| Crystal | Space group | Case | Functional | Remark | Result |
|---|---|---|---|---|---|
| wurtzite AlN | P63mc | B-on-Al substitution neighboring a C-on-N substitution (BAl–CN), charge +2, spin 1/2, about Cs symmetry, nucleus: Al with 4 N at 1.88 to 1.93 Å, 4.97 Å from the atom with the most spin, mean of 2 alike | PBEsol on HSE06 geometries | the sign means little, as η is near 1 | ²⁷Al nuclear quadrupole coupling constant (NQCC) 2.30 MHz |
| corundum (Al2O3) | - | Co-on-Al substitution (CoAl), charge +1, spin 1/2, about C3 symmetry, nucleus: Al with 6 O at 1.84 to 1.98 Å, 2.8 Å from the atom with the most spin, mean of 3 alike | HSE | the sign means little, as η is near 1 | ²⁷Al nuclear quadrupole coupling constant (NQCC) -1.90 MHz; asymmetry parameter η 1 |